Calculated properties

Q: What does DFT (PBE) give for EuZn2Ge2 [I4/mmm] (P = 0.5 GPa)?
A: The largest local magnetic moment (spin contribution) is 6.561 Bohr magnetons.

Task: estimate the r2SCAN meta-GGA result for an atomically thin sheet of Ga3Se2S.
Answer: calculated lowest direct bandgap 2.516 eV